Co₂NiCu₂ intermetallic (space group No. 71), (001) surface plane, thickness t = 6.2 Å | r2SCAN meta-GGA | electron work function 4.29 eV
MgCuAl2 (space group Cmcm), (001) surface, 14.1 Å film | r2SCAN meta-GGA | electron work function 4.33 eV
WSiC₂ (space group No. 156), (112̄0) surface plane, thickness t = 4.7 Å | GGA-PBE | electron work function 4.42 eV
PtNiGa₂ intermetallic (space group No. 123), (110) surface plane, thickness t = 6.4 Å | GGA-PBE | electron work function 4.68 eV
tetragonal BaNi2As2 (space group I4/mmm), (100) surface, 4.2 Å film | GGA-PBEsol | electron work function 4.31 eV
FeCoB₂ (iron cobalt boride) (space group No. 31), (100) surface plane, thickness t = 6.0 Å | WC | electron work function 4.94 eV
hcp Ru, (101̄0) surface plane, thickness t = 4.7 Å | GGA-PBE | electron work function 4.90 eV [experiment: work function = 4.6 eV (single crystal, (10-10) face, recommended from several methods)]
PtPdGeSi (space group No. 31), (100) surface plane, thickness t = 3.6 Å | optB88-vdW | electron work function 4.93 eV
δ-WN, (112̄0) surface plane, thickness t = 4.3 Å | GGA-PBE | electron work function 4.09 eV [experiment: WN (phase not stated): work function = 5 eV (capacitor top electrode material)]
TeSe (space group No. 5), (100) surface plane, thickness t = 11.1 Å | GGA-PBEsol | electron work function 5.24 eV
HfZrSe₂Te₂ (space group No. 10), sheet, layer count 2 | PBE+D3(BJ) | electron work function 4.94 eV
CuZnS2 (space group Pmc21), (010) surface, 19.5 Å film | GGA-PBE | electron work function 5.66 eV